Calculated properties

Co3NiSi8 in Pm-3m, +3% biaxial strain in the (110) plane by r2SCAN => λ 0.357, conduction-electron mean free path at 300 K 12.21 nm
CdHgSeTe in R3m, +1% biaxial strain in the (0001) plane by HSE12 => calculated smallest direct gap 0.460 eV, strain energy per atom 1.624 meV/atom, average of the two in-plane principal stresses (tension taken as positive) 0.807 GPa